A neutral Sc-site vacancy (VSc) in Sc5Sb2 (space group No. 63) (Sc-rich chemical potentials) was studied in r2SCAN+rVV10, where its formation energy E_f equals 0.88 eV.